First-principles data

formula; symmetry; case; functional; remark; ionization energy [eV]; lab value
(110)-oriented zinc-blende AlAs surface; -; 10.1 Å thin film; DFT (PBE); -; 5.31; AlAs (F-43m): ionisation energy 6 eV
(100)-oriented ScSnSe2I surface; I-4m2; 4.5 Å thin film; BLYP; -; 5.38; -
(010)-oriented Ta2O5 surface; Cmmm; 13.1 Å thin film; SCAN; -; 5.91; -
As4S3Se3; -; neutral S vacancy (site 2 of 3) in a sheet, 30-atom cell; DFT (PBE); doubtful; 5.05; -
InGaS2; P-3m1; sheet, 2 layers; PBE+D3; -; 6.02; -
Al4P3As; R3m; (11-20) surface, 5.9 Å film; PBE+D3(BJ); -; 5.49; -
WMoS3Se; Cm; sheet, 2 layers; PBE+D3(BJ); doubtful; 5.63; -
(11-20)-oriented wurtzite InN surface; P63mc; 7.1 Å thin film; LAK; -; 5.58; -
(11-20)-oriented ordered AlP0.5As0.5 surface; R3m; 5.9 Å thin film; DFT-LDA; -; 5.62; -
(110)-oriented anatase TiO2 surface; I41/amd; 4.0 Å thin film; DFT (PBE); -; 6.02; TiO2 (anatase, I41/amd): ionisation energy 7.3 eV (valence band maximum relative to vacuum)
(001)-oriented NaBiO2 surface; C2/c; 4.8 Å thin film; DFT (PBE); -; 4.76; -
CaH2O2; P-3m1; 2D sheet, layer number N = 1; PBE+D3(BJ); -; 4.91; -
MoSe2; -; 2D sheet; DFT-LDA; -; 5.75; -
ScSbSeTe2; -; sheet; PW91; doubtful; 5.82; -
(101)-oriented InTe surface; I4/mcm; 5.4 Å thin film; DFT (PBEsol); -; 4.67; -
HfO2; P42/nmc; (100) surface, 9.0 Å film; DFT (PBEsol); -; 5.06; -
Ga6TeSe2S3; -; sheet; HSE06@PBE; doubtful; 6.52; -
(11-20)-oriented GaAlBAs3 surface; P3m1; 5.8 Å thin film; revPBE; -; 4.49; -
(111)-oriented vacancy-ordered double perovskite Rb2SnBr6 surface; Fm-3m; 18.4 Å thin film; DFT-LDA; -; 6.49; -
Sb2SeTe2; R3m; 2D sheet, 3 monolayers; LAK; doubtful; 3.94; -
HfSiC2; R3m; (11-20) surface, 8.2 Å film; DFT (PBEsol); -; 3.84; -
Si2N2O; -; (010) film, about 8 Å thick; HSE06@PBE; -; 7.50; -
(111)-oriented antifluorite Na2S surface; -; 3.8 Å thin film; LAK; -; 4.25; -
(111)-oriented cubic K2PtBr6 surface; -; 12.2 Å thin film; DFT (PBE); -; 6.27; -